{"formula": "Na1 Pd1 Zn1", "sg": "Amm2", "xc": "DFT (r2SCAN)", "E_form [eV atom⁻¹]": -0.32}
{"formula": "Ca2 Li1 N2 Ni1(101) slab", "sg": "P4_2/mnm", "xc": "DFT (r2SCAN)", "remark": "may be polar", "E_surf [J m-2]": 1.06}
{"formula": "Be1 Hg1 Se2", "sg": "P4_12_12", "xc": "r²SCAN+rVV10", "E_form [eV atom⁻¹]": -0.51}
{"formula": "Fe1 S6 Sc2 Ta1", "sg": "I-4m2", "xc": "r²SCAN+rVV10", "remark": "the magnetic order is undecided", "maximum magnetic moment on an individual atom [μ_B]": 3.48, "saturation magnetization [T]": 0.00, "spin polarization ratio at the Fermi energy (absolute value) [%]": 0.00}
{"formula": "wurtzite MgSe", "expt.": "MgSe (phase not stated): cohesive energy 662 kJ/mol, or 3.43 eV per atom (heats of formation)", "xc": "diffusion Monte Carlo on cohesion (with LDA's fixed nodes)", "cohesive energy E_coh from diffusion quantum Monte Carlo [eV atom⁻¹]": 3.56}
{"formula": "Sr2YSnN3", "sg": "P21/m", "xc": "DFT (r2SCAN)", "cell volume per atom [Å³/atom]": 19.1}
{"formula": "Li12Hf5Ni2Cu25", "sg": "Amm2", "xc": "DFT (r2SCAN)", "magnetization M [μ_B/atom]": 0.00}
{"formula": "delafossite CuFeO2", "sg": "R-3m", "expt.": "bulk modulus 156 GPa (delafossite, powder, 3rd-order Birch-Murnaghan fit, high-pressure XRD)", "xc": "r²SCAN+U", "bulk elastic modulus [GPa]": 161}
{"formula": "Au2 Ru1 Te3", "sg": "Pca2_1", "xc": "r²SCAN+rVV10", "magnetization M [μ_B/atom]": 0.00}
{"formula": "Bi2 Na5 Nd3 O10", "sg": "P-1", "xc": "r²SCAN+rVV10, Reuss's bound at 300 K", "bulk modulus in the Reuss approximation at T = 300 K from the r2SCAN meta-GGA [GPa]": 54.0}
{"formula": "C2 Ge1 La2 Mn4 Si1", "sg": "Amm2", "xc": "DFT (r2SCAN)", "magnetization M [μ_B/atom]": 0.02}
{"formula": "LiBa2Ti5O13", "sg": "Cm", "xc": "r²SCAN+U", "shear elastic modulus [GPa]": 57, "E [GPa]": 147}